Q: What does optPBE-vdW give for Ni4LaGe2 in I4/mcm?
A: The density of states within about 0.4 eV of the Fermi level is 0.705 states/eV per atom.

Q: What does r²SCAN give for Ag6TeO6 in R-3?
A: The lattice constant a is 10.26 Å and the lattice constant c is 6.114 Å.